Computed values

amorphous SiO2 with 4.1×10¹⁴ OH/cm², (cyclopentadienyl)indium adsorbed on a full inhibitor layer of (dimethylamino)trimethylsilane (bound by SiMe3(NMe2) + H* → SiC3H9* + C2H7N; 2.8 per nm²), less one molecule per cell,, A = 1.45 nm² per cell by HSE06-D3(BJ)//r²SCAN+rVV10 (remark: not checked against measurements; one patch of a glass that a learned potential made; the slab has a lower form) => molecular adsorption energy (negative if bound) -0.66 eV
model native oxide of W: a-WO3, 4.1 OH nm⁻², reaction Hf(MeCp)2Me(OMe) → Hf(MeCp)2(OMe)* + Me* (Hf(MeCp)2Me(OMe) = methoxo(methyl)bis(methylcyclopentadienyl)hafnium), A = 1.46 nm² per cell by r²SCAN+rVV10 (remark: one patch of a glass that a learned potential made) => length of the new Hf-O bond in the product 2.06 Å, length of the new C-W bond in the product 2.15 Å
Ru(0001) slab with an ordered (2×2) overlayer of O adatoms in threefold hcp positions (¼ monolayer), surface Ru atom (bonded to 9 Ru, and to O of the adsorbate; 1.2 Å below the adsorbate-free surface's top heavy atom) beside intact adsorbed H2O, surface coverage 0.99 nm⁻² by PBEsol ΔSCF on r²SCAN+rVV10 geometries => core-level Ru 3d5/2 binding energy (from the Fermi level, calibrated to one measured line) 279.75 eV, core-level Ru 3d5/2 binding-energy shift (relative to the substrate's own line) -0.25 eV
process TiI(g) + e⁻ → Ti(g) + I⁺(g) + 2e⁻ by B2GP-PLYP-D3(BJ)//ωB97X-D3(BJ) (remark: not checked against measurements; includes a large, rough spin-orbit shift; a ground state's spin is unsure) => thermochemical threshold energy at 0 K 13.19 eV
HfO2:Nd (Pca2₁, 6.25% cation-site substitution, 1.56% of O sites vacant for charge balance), stress-free, single Hf30Nd2O63 special quasirandom structure, lowest-barrier path found without constraints for polarization reversal in 32 formula units by DFT-r2SCAN (remark: not checked against measurements) => switching barrier 52.0 meV per formula unit
first TS on the Si–O cleavage pathway for attack of HF together with H3O⁺ on the SiO2 model cluster Si(OSiH3)(OH)2-OH in water, 3 further explicit waters, etchant at 1 mol/L, its parts already together, associative path; at this point: Si-F forms and 3 H transfers by ωB97M-V/SMD//B3LYP-D4 => Si-O Wiberg bond order (bond to the leaving group) 0.61, intrinsic atomic orbital charge on the central Si 1.92 e, intrinsic atomic orbital charge on the leaving O -0.85 e, Si-F Wiberg bond order (forming bond) 0.20
gas-phase reaction Ga(NMe2)2 → Ga(NMe2) + NMe2 by r²SCAN-D4//PBE0-D3(BJ) (remark: not checked against measurements) => bond dissociation enthalpy at 298 K 104.1 kJ/mol
Ga-doped layered hexagonal AlN (66.7% of cation sites, layers held flat), fully relaxed, single Ga32Al16N48 SQS by r²SCAN+rVV10 => effective coordination number of Ga 3.8, mean bond length of Ga 1.954 Å, effective coordination number of Al 4.1, mean bond length of Al 1.929 Å, effective coordination number of N 3.9, mean bond length of N 1.945 Å
wurtzite-type Al0.67Sc0.33N containing Hf at 6.25% of cation sites and charge-balancing cation vacancies at 2.08% of cation sites, stress-free, single Al28Sc16Hf3N48 special quasirandom structure, collective polarization reversal through the hexagonal-BN-like intermediate by DFT (LDA) (remark: the same calculation in r2SCAN+rVV10 missed its lab check; real films switch at far lower fields) => intrinsic coercive field from the path's steepest slope (forward) 6.1 MV/cm, intrinsic coercive field from the path's steepest slope (backward) 3.2 MV/cm
isolated slab with 5 metal-atom layers built from bulk ferroelectric Pca21 HfO2 in the (111) orientation, without surface passivation, polar axis along [001] by r²SCAN+rVV10 (remark: the same calculation in HSE06 missed its lab check; the k-mesh can miss a band edge) => ionisation energy (from the bulk band edge, polarization's positive face) 6.28 eV, ionisation energy (from the bulk band edge, polarization's negative face) 8.51 eV
clean RuAl(110) surface, surface Ru atom (bonded to 6 Al and 4 Ru, and to Mo of the adsorbate; 0.2 Å below the adsorbate-free surface's top heavy atom) beside reacted MoF6 (split into F5Mo (on Al and Ru) and F (on Al and Ru)), surface coverage 1.00 nm⁻² by RPBE ΔSCF on r²SCAN+rVV10 geometries (remark: its lab check passed, but had no case like this; its calibration, in a metal, may not carry over; other products may be lower) => core-level Ru 3d5/2 binding energy (from the Fermi level, calibrated to one measured line) 279.49 eV
Ta in place of one Si atom 3.1 Å below the Si-terminated C54-TiSi2(111) surface, axes a < b < c by RPBE on rescaled rev-vdW-DF2 geometries (remark: the same calculation in rev-vdW-DF2 missed its lab check on pure metals; the clean surface is partly reconstructed) => substitution energy (Ta taken from solid Ta, Si returned to solid Si) 0.94 eV, segregation energy (from the like site 4.4 Å deep, negative if this site is favored) -0.55 eV